Simulation summary

Q: What does DFT (r2SCAN) give for Ba$_{2}$Zn$_{7}$F$_{18}$ (No. 2)?
A: The F rms displacement from equilibrium along a, ⟨u_a²⟩^(1/2), at 298 K is 0.108 Å, the RMS atomic displacement (F, b axis, 298 K) is 0.110 Å and the F c-axis RMS displacement at 298 K is 0.109 Å.

Q: What does DFT (r2SCAN) give for yttrium molybdate (No. 32)?
A: The maximum longitudinal piezoelectric modulus e is 0.17 C m⁻², the max. longitudinal piezo coefficient d is 2.6 pC/N, the largest shear piezoelectric modulus d is 5.8 pC/N, the absolute value of the hydrostatic piezoelectric charge coefficient is 1.3 pC/N, the maximum longitudinal g coefficient is 34.4 mV m/N and the highest thickness coupling coefficient k_t² is 0.5 %.

Task: estimate the r²SCAN + SOC result for electrons in BaSrInNbO6 (F-43m).
Answer: thermoelectric power at room temperature and a carrier density of 1e+18 cm⁻³ -759 uV/K, thermoelectric power at room temperature and a carrier density of 1e+19 cm⁻³ -561 uV/K, thermoelectric power at room temperature and a carrier density of 1e+20 cm⁻³ -364 uV/K and thermoelectric power at room temperature and a carrier density of 1e+21 cm⁻³ -175 uV/K

Q: What does r²SCAN + SOC give for free holes in AgCd$_{2}$GaS$_{4}$ (No. 121)?
A: The maximum S²σ/τ at room temperature is 20 ×10¹⁰ W/(m K² s), the maximum S²σ/τ at 600 K is 38 ×10¹⁰ W/(m K² s) and the maximum S²σ/τ at 900 K is 47 ×10¹⁰ W/(m K² s).